According to r2SCAN meta-GGA, trigonal Ba$_{3}$SrRu$_{2}$O$_{9}$ [P$\bar{3}$m1, No. 164] has a principal EFG component V$_{zz}$ at the Sr site of -4.75 ×10²¹ V/m², an EFG asymmetry parameter η at the Sr site of 0.00, a magnitude of C$_{Q}$(Sr) of 35.1 MHz, a highest nuclear quadrupole resonance frequency of strontium of 5.84 MHz, a principal EFG component V$_{zz}$ at the Ru site of -0.92 ×10²¹ V/m² and an EFG asymmetry parameter η at the Ru site of 0.00.
According to r2SCAN+U+rVV10, In2CrTiF8 [P-1] has a bulk modulus B$_{0}$ of 42 GPa.